Simulation summary

Si-doped t-Hf$_{0.5}$Zr$_{0.5}$O$_2$ (P42/nmc, 6.25% Si on cation sites), -1% biaxial strain relative to the polar phase's (111) plane, lowest-energy orientation for this phase, one Hf$_{15}$Zr$_{15}$Si$_2$O$_{64}$ SQS cell
functional: r2SCAN+rVV10
remark: this method missed its lab check; the tetragonal cell is distorted, and is tetragonal only on average
mean static permittivity (at fixed strain): 41.4
static permittivity normal to the film (at fixed strain, with its fourfold axis at about 55° to the film's normal): 48.9
lowest principal static permittivity (at fixed strain): 20.3
middle principal static permittivity (at fixed strain): 35.2
highest principal static permittivity (at fixed strain): 68.7

m-phase ZrO$_2$ (P21/c) containing lanthanum at 3.12% and niobium at 3.12% of all cations, zero external stress, random alloy modelled by one Zr$_{30}$LaNbO$_{64}$ SQS
functional: DFT (LDA)
mean static permittivity (at fixed strain): 20.3
lowest principal static permittivity (at fixed strain): 16.4
middle principal static permittivity (at fixed strain): 21.2
highest principal static permittivity (at fixed strain): 23.2

monoclinic (P21/c) HfO2 with Ti on 6.25% of the cation sites, clamped to the polar phase's (001) plane at +2% biaxial strain, in its own lowest orientation, one quasi-random Hf30Ti2O64 cell
functional: DFT (LDA)
remark: not checked against measurements
mean static permittivity (at fixed strain): 18.4
static permittivity normal to the film (at fixed strain, with its long axis in the film's plane and its twofold axis in the film's plane): 21.5
mean optical permittivity: 5.10
lowest principal static permittivity (at fixed strain): 15.1
middle principal static permittivity (at fixed strain): 18.5
highest principal static permittivity (at fixed strain): 21.5

4-formula-unit SrTiO$_3$ perovskite supercell with 3 Ba substituted for Sr, lowest arrangement found, (111) film clamped to the lattice of SrRuO3, space group Pm, pseudocubic axes a ≤ b ≤ c, single domain at 0 K and fixed strain
functional: DFT-PBEsol
remark: the same calculation in r2SCAN+rVV10 missed its lab check; functionals disagree over twofold along one direction; for one orientation of the dopants; the cell is polar, so this may be a frozen ferroelectric's response; omits the quantum motion that keeps real SrTiO3 non-polar
mean static permittivity: 96.2
static permittivity normal to the film: 72.0
static permittivity along a: 101
static permittivity along b: 93.9
static permittivity along c: 93.9

rutile TiO$_2$/ZrO$_2$ (001) superlattice, 3 and 3 cation planes in turn, stress-free, space group Amm2, the ideal rutile cell's axes a ≤ b, single domain at 0 K and fixed strain
functional: DFT (LDA)
remark: the same calculation in r2SCAN+rVV10 missed its lab check; the cell is polar, so this may be a frozen ferroelectric's response; undoped rutile TiO2 comes out much too soft
mean static permittivity: 110
static permittivity normal to the layers: 69.8
static permittivity along a: 130
static permittivity along b: 130
static permittivity along c: 69.8

rutile-type TiO$_2$ with 1 Al and 1 Ta substituted on the Ti sublattice per 8-formula-unit cell, lowest-energy arrangement considered, -2% biaxial epitaxial strain, (110) film, space group Cm, ideal rutile axes ordered a ≤ b, single-domain state at 0 K with strain held fixed
functional: DFT (LDA)
remark: the same calculation in r2SCAN+rVV10 missed its lab check; for one orientation of the dopants; the cell is polar, so this may be a frozen ferroelectric's response; undoped rutile TiO2 comes out much too soft
mean static permittivity: 62.2
static permittivity normal to the film: 94.4
static permittivity along a: 66.1
static permittivity along b: 66.1
static permittivity along c: 54.4

ZrO$_2$ (polar orthorhombic, Pca2_1) co-doped with Gd on 12.5% and Ti on 6.25% of cation sites, with charge-compensating vacancies on 3.12% of the O sublattice, zero external stress, random alloy modelled by one Zr$_{26}$Gd$_4$Ti$_2$O$_{62}$ SQS
functional: DFT-HSE06
remark: the polar phase is strongly distorted
mean static permittivity (at fixed strain): 26.8
static permittivity along the long axis a (at fixed strain): 22.6
static permittivity along b (at fixed strain): 27.9
static permittivity along the polar axis c (at fixed strain): 29.9

m-phase ZrO$_2$ (P21/c) containing calcium at 3.12% and niobium at 6.25% of all cations, zero external stress, random alloy modelled by one Zr$_{29}$Nb$_2$CaO$_{64}$ SQS
functional: r2SCAN+rVV10
mean static permittivity (at fixed strain): 20.7
lowest principal static permittivity (at fixed strain): 16.5
middle principal static permittivity (at fixed strain): 21.9
highest principal static permittivity (at fixed strain): 23.7

Gd-doped monoclinic HfO$_2$ (P21/c) with Gd on 12.5% of cation sites and charge-compensating vacancies on 3.12% of O sites, +2% biaxial strain relative to the polar phase's (001) plane, lowest-energy orientation for this phase, one Hf$_{28}$Gd$_4$O$_{62}$ SQS cell
functional: r2SCAN+rVV10
remark: not checked against measurements
mean static permittivity (at fixed strain): 17.4
static permittivity normal to the film (at fixed strain, with its long axis in the film's plane and its twofold axis in the film's plane): 19.4
mean optical permittivity: 4.47
lowest principal static permittivity (at fixed strain): 15.2
middle principal static permittivity (at fixed strain): 17.6
highest principal static permittivity (at fixed strain): 19.4

polar Pca2₁ phase of HfO$_2$ with 12.5 cat.% Lu and 12.5 cat.% Nb, zero external stress, random alloy modelled by one Hf$_{24}$Lu$_4$Nb$_4$O$_{64}$ SQS
functional: DFT-HSE06
mean static permittivity (at fixed strain): 23.4
static permittivity along the long axis a (at fixed strain): 20.2
static permittivity along b (at fixed strain): 25.4
static permittivity along the polar axis c (at fixed strain): 24.4

Ge-doped t-Hf$_{0.5}$Zr$_{0.5}$O$_2$ (P42/nmc, 6.25% Ge on cation sites), 0% biaxial strain relative to the polar phase's (001) plane, lowest-energy orientation for this phase, one Hf$_{15}$Zr$_{15}$Ge$_2$O$_{64}$ SQS cell
functional: DFT-r2SCAN
remark: the same calculation in r2SCAN+rVV10 missed its lab check; the tetragonal cell is distorted, and is tetragonal only on average; functionals disagree widely
mean static permittivity (at fixed strain): 61.3
static permittivity normal to the film (at fixed strain, with its fourfold axis in the film's plane): 68.4
lowest principal static permittivity (at fixed strain): 18.6
middle principal static permittivity (at fixed strain): 35.6
highest principal static permittivity (at fixed strain): 129.7

8-formula-unit SrTiO$_3$ perovskite supercell with 4 Ca substituted for Sr, one quasi-random cell, (110) film at 0% biaxial strain, space group Pm, pseudocubic axes a ≤ b, single domain at 0 K and fixed strain
functional: r2SCAN+rVV10 with PBEsol's Born charges and ε∞
remark: this method missed its lab check; the perovskite cell's tilts and polarity may come from its cation order; a very soft mode makes the permittivity uncertain normal to the film; for one orientation of the dopants; the cell is polar, so this may be a frozen ferroelectric's response; omits the quantum motion that keeps real SrTiO3 non-polar
mean static permittivity: 167
static permittivity normal to the film: 148
static permittivity along a: 253
static permittivity along b: 42.1
static permittivity along c: 206

Ca-doped polar orthorhombic Hf$_{0.5}$Zr$_{0.5}$O$_2$ (Pca2₁) with Ca on 3.12% of cation sites and charge-compensating vacancies on 1.56% of O sites, (111)-oriented film at +3% biaxial strain, single Zr$_{16}$Hf$_{15}$CaO$_{63}$ special quasirandom structure
functional: DFT (LDA)
remark: not checked against measurements
mean static permittivity (at fixed strain): 27.5
static permittivity normal to the film (at fixed strain): 26.2
mean optical permittivity: 5.25
static permittivity along the long axis a (at fixed strain): 22.4
static permittivity along b (at fixed strain): 29.6
static permittivity along the polar axis c (at fixed strain): 30.6

polar orthorhombic ZrO$_2$ with Ge substituting for 6.25% of the cations, (111)-oriented film at 0% biaxial strain, single Zr$_{30}$Ge$_2$O$_{64}$ special quasirandom structure
functional: r2SCAN+rVV10
remark: not checked against measurements
mean static permittivity (at fixed strain): 26.6
static permittivity normal to the film (at fixed strain): 27.9
mean optical permittivity: 4.99
static permittivity along the long axis a (at fixed strain): 20.4
static permittivity along b (at fixed strain): 28.9
static permittivity along the polar axis c (at fixed strain): 30.5

polar orthorhombic (Pca21) ZrO2 with Gd on 3.12% of the cation sites and Ta on 3.12% of the cation sites, stress-free, one quasi-random Zr30GdTaO64 cell
functional: DFT-PBEsol
mean static permittivity (at fixed strain): 26.7
static permittivity along the long axis a (at fixed strain): 22.9
static permittivity along b (at fixed strain): 29.4
static permittivity along the polar axis c (at fixed strain): 27.7

TiO$_2$:Y (rutile, 2 Y_Ti + 1 V_O in 8 f.u.), lowest in energy of the configurations sampled, (110) film fully strained on IrO$_2$, Cm structure, undistorted rutile axes a ≤ b, monodomain at 0 K with strain held fixed
functional: r2SCAN+rVV10 with PBEsol's Born charges and ε∞
remark: this method missed its lab check; the rutile cell is partly reconstructed; functionals disagree on how polar it is; for one orientation of the dopants; the cell is polar, so this may be a frozen ferroelectric's response; undoped rutile TiO2 comes out much too soft
mean static permittivity: 51.0
static permittivity normal to the film: 15.8
static permittivity along a: 25.8
static permittivity along b: 33.0
static permittivity along c: 94.3